Computed values

At the LDA on r2SCAN+rVV10 geometries level, an isolated slab with 8 metal-atom layers built from bulk P42/nmc ZrO2 in the (001) orientation (orientation given for a 3.6 × 3.6 × 5.2 Å bulk cell, each surface carrying 2 adsorbed H2O per 26 Å²) (remark: the same calculation in r2SCAN+rVV10 missed its lab check; it may have no barrier to the lower form; only metastable) shows a surface energy (mean of both faces, relative to the crystal and free H2O at 0 K) of -0.3 J/m2 and an E_ads per H2O on the clean slab (negative if exothermic) of -1.562 eV.
According to one-shot HSE06 on r2SCAN+rVV10 orbitals and geometries, a freestanding (111)-oriented nonpolar Pbcn HfO2 thin film with a thickness of 5 cation layers (indices based on a 4.9 × 5.7 × 5.2 Å unit cell, F substituted for 2 O per 48 Å² on each face, 2 F per O removed) (remark: not checked against measurements) has a surface energy (mean of both faces, relative to the crystal and free HF and H2O at 0 K) of -0.2 J/m2, a relative energy ΔE with the bulk m-phase (P21/c) and isolated HF and H2O at 0 K as reference states of -3.0 meV per cation, a relative energy of the parent bulk polymorph, referenced to bulk monoclinic P21/c of 65.4 meV per cation, a substitution energy per O replaced with 2 F, relative to the clean slab, with HF as reactant and H2O as by-product (negative if exothermic) of -2.377 eV and an ionization potential change ΔI compared with the bare slab (bulk valence band top to vacuum level, both faces averaged) of 1.33 eV.
At the r2SCAN+rVV10 level, a vacuum-separated Hf0.5Zr0.5O2 (100) slab containing 4 cation layers and constructed from the monoclinic structure (space group P21/c) (alternating Hf and Zr planes, bare surfaces) (remark: not checked against measurements) shows a surface energy (mean of both faces) of 2.1 J/m2, an E − E(bulk monoclinic P21/c) of 879.6 meV per cation and a magnitude of the vacuum-level offset between the two faces of 0.00 eV.